Calculated properties

Cs2SeCl4Br2 (I4/mmm)
functional: LDA
remark: doubtful: it includes the strain energy of another functional's geometry
formation energy: -1.35 eV/atom

ordered Ca2SnTe0.5Se2.5 (C2/m)
functional: PBEsol
formation energy: -1.41 eV/atom

Zn-La-Ag compound ZnLaAg2 (R-3m)
functional: HSE06
formation energy: -0.25 eV/atom

ordered Hf0.25Zr0.75B (Cm)
functional: PET-OMAD-S (machine-learned potential)
formation energy: -0.79 eV/atom

Nb-Ni compound NbNi2 (Fd-3m)
functional: PET-OMat-S (machine-learned potential)
formation energy: -0.18 eV/atom

cobalt platinum boride (CoPtB2) (Amm2)
functional: rMS-RPBEl
formation energy: -0.11 eV/atom

RbAuSeS (Pmc21)
functional: r2SCAN
formation energy: -0.72 eV/atom

Ti-Ta-Mo-Al compound TiTaMoAl (F-43m)
functional: RPA@r2SCAN
formation energy: -0.24 eV/atom

Hf-Ti-Mo-Ag compound HfTiMoAg (P4mm)
functional: LDA
remark: doubtful: it includes the strain energy of another functional's geometry
formation energy: -0.11 eV/atom

RbLiO (P4/nmm)
functional: HSE06
remark: doubtful: it includes the strain energy of another functional's geometry
formation energy: -1.38 eV/atom

Sn3Cu2In (P-6m2)
functional: PBEsol
formation energy: 0.13 eV/atom

ordered ZnS0.25Se0.25Te0.5 (P-42m)
functional: PET-MAD-S 1.6 (machine-learned potential)
formation energy: -0.73 eV/atom

Ca-La-Cu compound CaLa2Cu (R-3m)
functional: MS-PBEl
formation energy: 0.07 eV/atom

W-Mo-Ru-Cu compound WMoRuCu (Pmm2)
functional: HSE06
formation energy: 0.23 eV/atom

Rh-Ag-Zn compound RhAg3Zn4 (P4/mmm)
functional: SevenNet-l3i5 (machine-learned potential)
formation energy: -0.16 eV/atom

LuRu2 (Fd-3m)
functional: PBEsol
formation energy: -0.30 eV/atom